Calculated properties

Formula & Case & Method & Remark & NQCC C_Q for ¹⁷O [MHz] \\
\hline
amorphous Ga-Zn mixed oxide with a molar Ga-to-Zn ratio of 5:1 & O atom (bonded to 1 Ga and 2 Zn; 3.26 Å from the defect) at an O vacancy with one H 2.4 Å away (charge -1; as H on metal; the missing O was bonded to 2 Ga and 1 Zn; the metals nearest to the vacant site are Ga at 1.5 Å, Zn at 1.7 Å, Ga at 2.1 Å, Ga at 2.6 Å and Ga at 2.9 Å) & HSE06 on r2SCAN geometries & such values missed their lab check; a learned potential made the glass; metals trap two of the electrons & 5.21 \\
amorphous In-Zn mixed oxide with a molar In-to-Zn ratio of 2:1 & O atom (bonded to 2 In and 2 Zn; 3.04 Å from the defect) at an O vacancy (charge +2; the missing O was bonded to 3 In; nearest metals In at 2.3 Å, In at 2.7 Å, In at 2.8 Å, Zn at 2.9 Å and Zn at 3.0 Å) & LAK on r2SCAN geometries & such values missed their lab check; a learned potential made the glass; includes a lasting rearrangement of the glass & 3.50 \\
amorphous In-Ga mixed oxide with a molar In-to-Ga ratio of 1:2 & O atom (bonded to 2 In and 1 Ga; 2.89 Å from the defect) at an O vacancy holding two H (charge +2; as one H on metal and a hydroxyl; the missing O was bonded to 3 Ga; nearest metals Ga at 1.8 Å, Ga at 2.3 Å, Ga at 2.7 Å, Ga at 3.0 Å and Ga at 3.0 Å) & HSE06 on r2SCAN geometries & such values missed their lab check; a learned potential made the glass; the sign means little, as η is near 1 & 4.78 \\
amorphous In-Ga mixed oxide with a molar In-to-Ga ratio of 2:1 & O atom (bonded to 3 In and 1 Ga; 3.87 Å from the defect) at an O vacancy (charge +2; the missing O was bonded to 2 In and 1 Ga; nearest metals Ga at 2.0 Å, In at 2.0 Å, In at 2.5 Å, In at 3.4 Å and In at 3.4 Å) & LAK on r2SCAN geometries & such values missed their lab check; a learned potential made the glass & -3.11 \\